DFT results

| compound | symmetry | case | theory | remark | result |
|---|---|---|---|---|---|
| *SiCl3I → *SiCl2I + *Cl on NiSi2(111) (Si-terminated) | - | - | RPBE//rev-vdW-DF2 | the reactant is unbound in this method, so this means little | activation energy (E_a) relative to the adsorbed reactant state 1.05 eV |
| non-crystalline In–Ga–Zn oxide with [In]:[Ga]:[Zn] = 1:3:6 | - | In atom (bonded to 5 O; to 6 O without the defect; 2.74 Å from the defect) at an O vacancy (charge 0; the missing O was bonded to 1 In, 2 Ga and 1 Zn; nearest metals Ga at 1.7 Å, Ga at 1.7 Å, Zn at 1.8 Å, In at 2.7 Å and Ga at 3.2 Å) | HSE06 on r2SCAN geometries | such values missed their lab check, which had only other elements; a learned potential made the glass | C_Q (e²qQ/h) of ¹¹⁵In 290 MHz |
| SiOCH model surface of methylated a-SiO2 (2.8 Si-CH3/nm², 1.4 OH/nm²) | - | reaction O-H* + Ru(tmm)(CO)3 → O-Ru(CO)3(tmm·H)* (Ru(tmm)(CO)3 = tricarbonyl(trimethylenemethane)ruthenium) at a full inhibitor layer of HCOOH (bound by HCOOH + OH* → CHO2* + H2O; 1.4 per nm²), less one molecule per cell,, 1.45 nm² cell | ωB97M-V//r2SCAN+rVV10 | not checked against measurements; one patch of a glass that a learned potential made; the slab may have a lower form | E_TS − E(separated reactants) 2.17 eV; energy barrier with respect to the adsorbed state 2.75 eV; ΔE_TS, inhibited minus uninhibited surface, each at its best site 1.54 eV; adsorbed-product state energy with respect to the isolated reactants 0.96 eV |
| TiN(100) (clean surface) | - | phenol adsorbed, 1.16 nm² cell | transition-state theory on optB88-vdW//r2SCAN+rVV10 | not checked against measurements | Arrhenius E_a for molecular desorption at 250 °C 0.98 eV; log10 k_des (k_des in s⁻¹) for desorption of the intact molecule at 150 °C 5.6; log10 k_des (k_des in s⁻¹) for desorption of the intact molecule at 250 °C 7.8; log10 k_des (k_des in s⁻¹) for desorption of the intact molecule at 350 °C 9.3; log10 k_des (k_des in s⁻¹) for desorption of the intact molecule at 450 °C 10.4 |
| superlattice of alternating rutile TiO2 and SiO2 layers in the (001) orientation | - | 1 and 1 cation planes in turn, stress-free, space group Cmmm, the ideal rutile cell's axes a ≤ b, single domain at 0 K and fixed strain | GGA-PBEsol | the same calculation in r2SCAN+rVV10 missed its lab check; functionals disagree over twofold along one direction; undoped rutile TiO2 comes out much too soft | mean static relative permittivity 157; out-of-plane ε_s 415; static dielectric tensor component ε_aa 27.4; static dielectric constant along b 27.4; static dielectric constant along c 415 |
| tetragonal barium titanate | - | Cr(i), in the growth that favours it most, with chemical potentials relative to the elements of 0 eV for Cr | r2SCAN with HSE06 band edges | the perfect host is probably unstable at 0 K; a lower state may be missing; an unsure finite-size correction; not checked against measurements | energy of formation for net charge +6 with the electron chemical potential at the VBM -6.54 eV |
| single tantalum solute atom on a substitutional site 1.8 Å below the (100) surface of iridium | - | - | rev-vdW-DF2 | this method missed its lab check on pure metals; the real surface reconstructs, unlike this one | ΔE_sub (Ta from Ta(s), Ir to Ir(s)) -2.43 eV; impurity segregation energy, E(this site) − E(same site type 3.8 Å deep) -0.51 eV |
| beta-silicon nitride | - | Ta(Si), in its lowest form at each charge | HSE | the supercell may bias an open shell's anisotropy; not checked against measurements | defect level E(+1/0) − E_v, hydrostatic strain with ΔV/V₀ = -1.5% 3.112 eV; defect level E(+1/0) − E_v, hydrostatic strain with ΔV/V₀ = +1.5% 3.053 eV; thermodynamic transition level ε(+1/0) relative to the valence band maximum under -2% biaxial strain in the (001) plane 3.088 eV; thermodynamic transition level ε(+1/0) relative to the valence band maximum under +2% biaxial strain in the (001) plane 3.104 eV; (+1/0) charge transition level above the VBM at -1% strain under uniaxial stress along [100], most favorable defect orientation 3.054 eV; (+1/0) charge transition level above the VBM at +1% strain under uniaxial stress along [100], most favorable defect orientation 3.065 eV |
| gaseous BCl(NH2) | - | name: amidochloroboron | r2SCAN-D4//ωB97X-D3(BJ) | not checked against measurements | IP_vert 8.49 eV; adiabatic ionization potential 6.97 eV; EA_vert 0.06 eV; adiabatic electron affinity EA_ad 0.44 eV; anion VDE 1.02 eV |
| isolated Cu adatom on W(110) with 25% Bi in the top layer | - | - | r2SCAN+rVV10 | this method missed its lab check on metal adatoms; the added element's arrangement is assumed; one such structure, met by chance | E_ads relative to the isolated atom, incorporated or surface-restructured configuration -4.726 eV |
| pristine Cu(111) compared to a-HfO2 with a surface OH density of 6.7 per nm² | - | initial uptake of HfCl4 after the inhibitor pyrrole (100 Pa; a layer with a one-molecule gap in each cell wherever it stays), precursor at 10 Pa | transition-state theory on rev-vdW-DF2//r2SCAN+rVV10 (no better than guessing on published processes) | this method missed its lab check on sticking probabilities; first steps on ideal surfaces, not a film's selectivity; one patch of a glass that a learned potential made; the limits are for a further step that takes 1 s or no time; this approach missed its lab check on selectivity; uptake on Cu(111) is rough; uptake on HfO2 is rough | lower limit of log10 of the uptake-rate ratio Cu(111)/HfO2 at 150 °C -8.8; upper estimate of log10 of the uptake rate on Cu(111) relative to HfO2 at 150 °C 0.0 |
| SiH2CH2CHCH2* → SiHCH2CHCH2* + H* on Co/Si-terminated CoSi2(110) | - | - | harmonic transition-state theory on r2SCAN+rVV10//rev-vdW-DF2 | the same calculation in rev-vdW-DF2 missed its lab check on barriers; the surface itself rearranges | log10 k_b (s⁻¹ per site, unit coverages) at 300 °C 11.5 |
| the product complex of the gas-phase reaction Hf(CH3O)3Cp + SiF(OH)(OSiH3)2 → Hf(OSiF(OSiH3)2)(CH3O)2Cp + CH3OH | - | singlet; second reactant: a molecular model of a silanol beside a fluoride; surface modeled: silica | ωB97X-D3(BJ) | - | ΔS(298 K, 1 bar) relative to separated reactants -264.7 J/(mol K); Hirshfeld charge of the first reactant fragment 0.26 e |
| wurtzite-type AlN with beryllium substituted on 8.33% and tin on 8.33% of the cation sites | - | stress-free, one quasi-random Al40Be4Sn4N48 cell, single domain | GGA-PBEsol | not checked against measurements | piezoelectric coefficient e33 1.67 C/m2; piezoelectric coefficient e31 -0.64 C/m2; piezoelectric coefficient e15 -0.34 C/m2; piezoelectric stress constant e31,f of a clamped thin film -1.18 C/m2 |
| bond scission of adsorbed CHCHCHCHCHCC that gives CCHCHCHCHCC* and H* on molybdenum (110) | - | - | rev-vdW-DF2 | - | d_TS(C-H), breaking bond 1.73 angstrom; abs(ν_imag) at the TS, rigid slab 869 1/cm; q_Bader(ads) at the TS -2.56 e; ZPVE correction to the forward barrier height -0.08 eV |
| tetragonal (P4mm) BaTiO3(001) sandwiched between short-circuited Rh(001) electrodes | - | 16 cation planes thick, ending in TiO2 below and BaO above, fcc Rh strained to fit the film, abrupt single-domain model, polarized toward the top interface | r2SCAN+rVV10 | not checked against measurements | internal electric field along the film normal (positive along the polarization) 1.2 MV/cm |
| non-crystalline In–Ga–Zn oxide with [In]:[Ga]:[Zn] = 1:1:2 | - | Zn atom (neighbours O at 1.90, 2.03 and 2.03 Å; H at 1.68 Å; nearest metal In at 2.84 Å; 1.68 Å from the defect) at interstitial H (charge -1; as H on metal; nearest metals Zn at 1.7 Å, In at 2.0 Å, Zn at 2.5 Å, Ga at 3.1 Å and Zn at 3.1 Å) | HSE06 ΔSCF on r2SCAN geometries | not checked against measurements; a learned potential made the glass; usually not the lowest form at this charge; without the cell's charged background, about 0.2 eV higher per unit of positive charge | Zn 2p chemical shift in binding energy, referenced to the average of all Zn sites in the defect-free film -0.15 eV |
| wurtzite GaN with Mg on 8.33% of the cation sites and Ti on 8.33% of the cation sites | - | stress-free, one quasi-random Ga40Mg4Ti4N48 cell, lowest unconstrained path found for polarization reversal in 48 formula units | HSE06 on r2SCAN+rVV10 geometries | - | computed band gap (at the transition state) 3.0 eV |
| aqueous [Sc(HO2)(OH)(H2O)4]⁺ | - | pentagonal bipyramidal, singlet, ligand bound by 1 O and 1 OH, protonated at coordinated O; ligand, in any protonation state: peroxide | ωB97M-V/SMD//B3LYP-D4 with 12 explicit outer waters | - | total outer-water charge (IAO) 0.34 e |
| TiO2 in the rutile structure | - | (110) film clamped to the lattice of RuO2, space group Cmm2 | r2SCAN+rVV10 | not checked against measurements | computed band gap 2.4 eV |
| decomposition SiHF* → SiF* + H* over Si-terminated PtSi(011), indexed with b < a < c | - | - | rev-vdW-DF2 | not checked against measurements | reaction energy relative to isolated adsorbed species, without coadsorbate interactions -0.43 eV |
| bixbyite indium oxide | No. 206 | Co(In), in its lowest form at each charge | HSE | its two charges lie on unlike sites or axes; not checked against measurements | acceptor ionization energy (0/-) 2.07 eV; shift per unit pressure of the (0/-1) defect level measured from the valence band edge, E_T − E_V 28 meV/GPa; pressure coefficient of the energy separation from the (0/-1) level up to the CBM 9 meV/GPa |
| 4H-polytype SiC, (000-1) surface with bilayer steps, remaining dangling bonds terminated by H | - | reaction SiH4(g) → SiH3* + H* (dissociative adsorption; SiH3 goes to the Si atom and H to the C atom) at an atom of a step's edge and the lower terrace's nearest (bare Si and bare C), 2.62 nm² cell | r2SCAN+rVV10 | - | change in the pre-reaction adsorption energy on including ZPE 0.02 eV; ZPE contribution to the overall reaction energy, from the separated reactants to the product 0.16 eV |
| clean (001) surface of silicon with 2×1 periodicity | - | reaction SiH4(g) → SiH3* + H* (dissociative adsorption; SiH3 goes to the Si atom and H to the Ga atom) at the two atoms of one dimer (bare Si and bare Ga), 2.36 nm² cell | r2SCAN+rVV10 | not checked against measurements | adsorption energy prior to reaction, negative for binding -0.44 eV; reaction energy with the separated reactants as the zero of energy, to the product -1.31 eV |